DFT results

Q: What does DFT-PBEsol give for CdMnS2 in Cm?
A: The shortest distance from Cd to its first shell of neighbours is 2.497 Å and the longest distance from Cd to its first shell of neighbours is 2.524 Å.

Q: What does DFT-HSE06 give for Pb4CdTe5 in C2/m?
A: The shortest distance from Cd to its first shell of neighbours is 3.076 Å and the longest distance from Cd to its first shell of neighbours is 3.130 Å.

Q: What does DFT-HSE06 give for MgCd2Te3 in Cc?
A: The shortest distance from Cd to its first shell of neighbours is 2.840 Å and the longest distance from Cd to its first shell of neighbours is 2.845 Å.

Q: What does DFT-HSE06 give for monoclinic Cd4Pb6S5Se4Te in Pm?
A: The shortest distance from Cd to its first shell of neighbours is 2.653 Å and the longest distance from Cd to its first shell of neighbours is 3.426 Å.

Task: estimate the DFT-HSE06 result for monoclinic AgCdGaSeTe2 in Cc.
Answer: shortest distance from Cd to its first shell of neighbours 2.678 Å and longest distance from Cd to its first shell of neighbours 2.882 Å

Task: estimate the DFT-r2SCAN result for monoclinic Cd5Mg2STe6 in Cm.
Answer: shortest distance from Cd to its first shell of neighbours 2.579 Å and longest distance from Cd to its first shell of neighbours 2.851 Å

Task: estimate the DFT-r2SCAN result for monoclinic Au-Ag-Cd compound Au4Ag2Cd3 in C2/m.
Answer: shortest distance from Cd to its first shell of neighbours 2.770 Å and longest distance from Cd to its first shell of neighbours 3.024 Å